CsRbK2OI2 [I4mm, #107] | N12 | static dielectric constant 7.3